Calculated properties

orthorhombic CaNb$_{2}$O$_{4}$ in #57 / HSE06 / formation energy: -2.79 eV per atom
YHfNi in P4/nmm / r2SCAN+rVV10 / formation energy: -0.30 eV per atom
tetragonal Sr$_{2}$Pd$_{3}$Sb$_{4}$ in #139 / r2SCAN / formation energy: -0.83 eV per atom
orthorhombic Cu$_{2}$MgSiSe$_{2}$S$_{2}$ in #31 / r2SCAN / formation energy: -0.73 eV per atom